DFT results

Crystal	Symmetry	Case	Functional	Remark	Result
Si(111) with a full monolayer of OH groups in on-top sites	-	band of the O-H stretch of OH bonded to Hf and Si (2 modes per cell) at the reacting site after the step O-H* + HfCl4 → O-HfCl3* + HCl, 1.2 nm² supercell	r2SCAN+rVV10	an idealized termination; the product may have lower forms	mean length of the stretching bonds 0.970 Å; Cartesian force constant between the bond's two atoms (along the bond) 46.1 eV/Å²
monoclinic HfO2	P21/c	Sc on Hf's site next to Y on Hf's site, charge -1, spin 1/2, about C1 symmetry, nucleus: O with 2 Hf at 2.03 to 2.12 Å and 1 Sc at 2.06 Å, 2.8 Å from the atom with the most spin	HSE06	this charge is never the stable one	isotropic ¹⁷O hyperfine coupling a -7.70 MHz; axial ¹⁷O hyperfine coupling b (A∥ = a + 2b) -7.64 MHz; quadrupole coupling eQVzz/h of ¹⁷O -0.91 MHz; field-gradient asymmetry η 0.75; net spin on the atom (in its Voronoi cell) 0.043 electrons; net s spin on the atom (in its PAW sphere) 0.001 electrons
aqueous conversion of [Ce(C6H4O2)2(H2O)4]⁻ (distorted dodecahedral, doublet, ligand bound by 4 phenolic O) to [Ce(C6H4O2)2(H2O)3]⁻ (capped trigonal prismatic, doublet, ligand bound by 4 phenolic O)	-	balanced by liquid water; ligand, in any protonation state: catecholate	ωB97M-V/SMD//B3LYP-D4 with no outer waters	not checked against measurements	standard Gibbs energy change at 25 °C -6.2 kJ/mol
wurtzite Al0.75Sc0.25N with Hf on 6.25% of the cation sites and compensating vacancies on 2.08% of the cation sites	-	(0001) film at +1% biaxial strain, one quasi-random Al32Sc12Hf3N48 cell, lowest unconstrained path found for polarization reversal in 48 formula units	HSE06 on r2SCAN+rVV10 geometries	-	calculated band gap (at the transition state) 3.69 eV
hafnon (hafnium silicate)	-	iron incorporated on the hafnium sublattice, charge 0, spin 3, about C1 symmetry, nucleus: Si with 4 O at 1.59 to 1.67 Å, 3.28 Å from the atom with the most spin	HSE06	the ground state is unsure	net spin on the atom (in its Voronoi cell) -0.010 electrons; net s spin on the atom (in its PAW sphere) -0.003 electrons; net p spin on the atom (in its PAW sphere) -0.009 electrons; net d spin on the atom (in its PAW sphere) -0.002 electrons
titanium disilicide (TiSi2)	Fddd	isolated 1.24 nm thick (111) slab, a < b < c setting, 20 atomic layers, Si-terminated on both faces with the cut 0.28 Å above the next Si layer, ordered F adlayer of 4.4 atoms/nm² on the top face, 300 K, current along [1-10], projected onto atomic spheres	r2SCAN	-	share of the ballistic conductance (layer 12 from the top, Si) 1.3 %; share of the ballistic conductance (layer 13 from the top, Si) 1.1 %; share of the ballistic conductance (layer 14 from the top, Si) 1.1 %; share of the ballistic conductance (layer 15 from the top, Si) 1.1 %; share of the ballistic conductance (layer 16 from the top, Ti) 13.6 %; share of the ballistic conductance (layer 17 from the top, Ti) 14.8 %
HI adsorbed on Si-terminated NbSi2(10-12) precovered with 7.8 F per nm²	-	1.53 nm² cell	rev-vdW-DF2	the surface itself rearranges; the layer rearranges into a lower form than its reference	net Bader charge on the adsorbate 0.18 e; work function change on adsorption -0.37 eV; highest harmonic wavenumber of the adsorbate 2151 cm-1
4H-SiC	P63mc	W on C's site, 4H polytype, hexagonal (h) C site, charge +2, W relaxed off the site, like an interstitial beside a vacancy, no free-carrier scattering, 1e20 defects/cm³, averaged over directions	HSE06 (partly with r2SCAN force constants) + T-matrix and Boltzmann transport	the same calculation in r2SCAN missed its lab check on dopants that give free carriers; from a small supercell, whose images affect the defect strongly	lattice thermal conductivity at 300 K (with only the defect's mass change) 138 W/(m K)